Calculated properties

Crystal & Space group & Theory & Result \\
\hline
RuVTa3 & C2/m & r²SCAN & mean Bader charge (Ta) 0.27 e; mean Bader charge (V) 0.51 e; mean Bader charge (Ru) -1.31 e \\
manganese(II) thiocyanate (Mn(SCN)2) & C2/m & r²SCAN+rVV10 & mean Bader charge (Mn) 1.42 e; mean Bader charge (C) 0.59 e; mean Bader charge (N) -1.45 e; mean Bader charge (S) 0.15 e \\
Al5Sc4Ba & P4/mmm & r²SCAN & mean Bader charge (Ba) 0.89 e; mean Bader charge (Sc) 1.29 e; mean Bader charge (Al) -1.21 e \\
PaCeCa2P4 & P2/m & r²SCAN & mean Bader charge (Ca) 1.45 e; mean Bader charge (Ce) 1.69 e; mean Bader charge (Pa) 2.01 e; mean Bader charge (P) -1.65 e \\
Mg3SrCl8 & R-3m & r²SCAN+rVV10 & mean Bader charge (Sr) 1.64 e; mean Bader charge (Mg) 1.74 e; mean Bader charge (Cl) -0.86 e \\
IrFe5Si2 & P-4m2 & r²SCAN & mean Bader charge (Fe) 0.18 e; mean Bader charge (Ir) -1.48 e; mean Bader charge (Si) 0.28 e \\
Rh5NbZr6 & Immm & r²SCAN & mean Bader charge (Zr) 1.43 e; mean Bader charge (Nb) -0.53 e; mean Bader charge (Rh) -1.61 e \\
C10H10N2O8S2Zn & P-1 & r²SCAN+rVV10 & mean Bader charge (N) -1.37 e; mean Bader charge (H) 0.23 e; mean Bader charge (Zn) 1.42 e; mean Bader charge (C) 0.22 e; mean Bader charge (O) -1.41 e; mean Bader charge (S) 4.05 e \\
Rb3TlCr2O8 & P-3m1 & r²SCAN & mean Bader charge (Rb) 0.89 e; mean Bader charge (Tl) 0.85 e; mean Bader charge (Cr) 2.16 e; mean Bader charge (O) -0.98 e \\
SnY4S2 & Cmcm & r²SCAN+rVV10 & mean Bader charge (Y) 1.45 e; mean Bader charge (Sn) -2.24 e; mean Bader charge (S) -1.79 e \\
SnNiHf2 & P2_1/m & r²SCAN & mean Bader charge (Hf) 1.45 e; mean Bader charge (Ni) -1.67 e; mean Bader charge (Sn) -1.24 e \\
CuTi2O10P2 & P2_1/c & r²SCAN+U & mean Bader charge (Cu) 1.31 e; mean Bader charge (Ti) 2.43 e; mean Bader charge (P) 3.91 e; mean Bader charge (O) -1.40 e \\
ScNb2Co9 & R-3m & r²SCAN & mean Bader charge (Sc) 1.61 e; mean Bader charge (Nb) 0.95 e; mean Bader charge (Co) -0.39 e \\
ThGe & Fm-3m & r²SCAN & mean Bader charge (Th) 1.76 e; mean Bader charge (Ge) -1.76 e \\
Sc2RuIn2 & I4/mmm & r²SCAN & mean Bader charge (Sc) 1.43 e; mean Bader charge (Ru) -1.93 e; mean Bader charge (In) -0.46 e \\
Ba5B3O9Br & C222_1 & r²SCAN & mean Bader charge (Ba) 1.60 e; mean Bader charge (B) 2.38 e; mean Bader charge (O) -1.60 e; mean Bader charge (Br) -0.77 e \\
Mg3Rh3Ga2 & Immm & r²SCAN & mean Bader charge (Mg) 1.58 e; mean Bader charge (Rh) -1.65 e; mean Bader charge (Ga) 0.11 e \\
AuPd8Fe2 & Immm & r²SCAN & mean Bader charge (Fe) 0.85 e; mean Bader charge (Pd) -0.19 e; mean Bader charge (Au) -0.20 e \\
RuSrGe3 & I4mm & r²SCAN & mean Bader charge (Sr) 1.39 e; mean Bader charge (Ru) -0.73 e; mean Bader charge (Ge) -0.22 e \\
C18H16 & C2/c & r²SCAN+rVV10 & mean Bader charge (C) -0.03 e; mean Bader charge (H) 0.03 e \\
Mn2HoO5 & Pbam & r²SCAN+U & mean Bader charge (Ho) 2.24 e; mean Bader charge (Mn) 1.91 e; mean Bader charge (O) -1.21 e \\
Zn(IO3)2·2H2O & P-1 & r²SCAN+rVV10 & mean Bader charge (Zn) 1.45 e; mean Bader charge (H) 0.65 e; mean Bader charge (I) 2.71 e; mean Bader charge (O) -1.18 e \\
La2Pt5Zn3 & Ibam & r²SCAN & mean Bader charge (La) 1.71 e; mean Bader charge (Pt) -0.93 e; mean Bader charge (Zn) 0.41 e \\
FeKSe2 & C2/c & r²SCAN+rVV10 & mean Bader charge (K) 0.83 e; mean Bader charge (Fe) 0.94 e; mean Bader charge (Se) -0.88 e \\
C5H4O4N2 & P21 & r²SCAN+rVV10 & mean Bader charge (C) 0.42 e; mean Bader charge (H) 0.27 e; mean Bader charge (O) -0.72 e; mean Bader charge (N) -0.17 e \\
CuCoSc3 & Fmmm & r²SCAN & mean Bader charge (Sc) 1.34 e; mean Bader charge (Co) -2.31 e; mean Bader charge (Cu) -1.71 e \\
La3Pd2Ge3 & Cmcm & r²SCAN & mean Bader charge (La) 1.54 e; mean Bader charge (Pd) -0.94 e; mean Bader charge (Ge) -0.92 e \\
ThRbBS4 & P2_1/m & r²SCAN & mean Bader charge (Rb) 0.85 e; mean Bader charge (Th) 2.39 e; mean Bader charge (B) 1.56 e; mean Bader charge (S) -1.20 e \\
MnIBr4 & C2/c & r²SCAN+U+rVV10 & mean Bader charge (Mn) 1.38 e; mean Bader charge (I) 0.44 e; mean Bader charge (Br) -0.46 e \\
Co2CdF6 & P-31m & r²SCAN+U & mean Bader charge (Cd) 1.54 e; mean Bader charge (Co) 1.55 e; mean Bader charge (F) -0.77 e \\
potassium hexachlororuthenate(IV) (K2RuCl6) & C2/m & r²SCAN+rVV10 & mean Bader charge (K) 0.88 e; mean Bader charge (Ru) 1.42 e; mean Bader charge (Cl) -0.53 e \\
SnPtNi2 & Fm-3m & r²SCAN & mean Bader charge (Ni) 0.03 e; mean Bader charge (Pt) -0.78 e; mean Bader charge (Sn) 0.71 e \\